First-principles data

[r2SCAN on r2SCAN+rVV10 geometries] (2×2)-O_hcp/Ru(0001) at θ_O = 0.25, surface Ru atom (bonded to 9 Ru, and to O of the adsorbate; 1.2 Å below the adsorbate-free surface's top heavy atom) beside reacted N2O (split into N2 (on Ru) and O (on Ru)), coverage 0.99 per nm² (remark: other products may be lower): initial-state Bader charge of Ru (no core hole) = 0.25 e, Bader charge of Ru with the core hole (hole charge included) = -0.06 e